* ordered Na<sub>0.5</sub>Li<sub>2.5</sub>H<sub>2</sub>At (C222): r²SCAN+D3(BJ)-ATM volume per atom 15.7 Å^3/atom
* Zn<sub>5</sub>Mg<sub>2</sub>S<sub>7</sub> (R3m): MACE-MPA-0 (machine-learned potential) formation energy from the elements -0.98 eV/atom
* Co4Ni5 (I4/mmm): DFT-PBEsol formation energy from the elements -0.01 eV/atom
* IrCdNaH<sub>6</sub> (F-43m): hybrid DFT (HSE06) computed direct gap E<sub>g</sub>,dir 5.135 eV
* Rb<sub>2</sub>Ca<sub>2</sub>SbBi (P4mm), +3% uniaxial strain along [100], other dimensions held: DFT (r2SCAN) strain energy E<sub>s</sub> 4.437 meV atom⁻¹, uniaxial stress σ (positive in tension) 1.109 GPa
* Bi<sub>2</sub>In<sub>2</sub>CuAg (F222): hybrid DFT (HSE06) (remark: doubtful: it relaxed to a cell whose proportions differ from the given one's by over 8%) compression modulus 57 GPa
* Cl (chlorine) (Cmce), at 2 GPa: HSE06+BSE E<sub>b</sub> (lowest direct exciton) 2.363 eV, lowest bright exciton energy 3.524 eV
* OsNi5 (Cmmm): DFT (r2SCAN) theoretical density 12.12 g/cm^3, mean nearest-neighbor separation 2.485 Å, unit cell dimension a 3.543 Å, lattice constant b 10.58 Å, c 3.536 Å, average of the 12 shortest interatomic distances from the Ni site 2.500 Å
* LiNiAl2 (Fm-3m): HISS volume per atom 12.3 Å^3/atom
* ordered Hf<sub>0.75</sub>Zr<sub>0.25</sub>O<sub>2</sub> (P-4m2), -2.25% biaxial strain in the (100) plane, other dimensions held: PBE0-1/3 computed band gap 7.55 eV
* Rb2NaCaF6 (Fm-3m), at 6 GPa: SCAN+rVV10 (remark: doubtful: a missing or small moment may come from starting with too little spin, or none) density of states N(E) averaged over approximately E<sub>F</sub> ± 0.2 eV 1.822 states/eV per atom
* IrCoHf<sub>2</sub>Zr<sub>2</sub>Si<sub>4</sub> (C222), on the lattice of Zr2Ta2CoIrSi4: MACE-MPA-0 (machine-learned potential) (remark: without LO-TO splitting) maximum zone-center phonon frequency (no LO-TO splitting) 561 1/cm